Computed values

We ran HSE06 on SrCa3Ge2S8 (C2) and found that its energy of mixing from Ca2GeS4 and Sr2GeS4 in the Fddd structure is 2.622 meV/atom.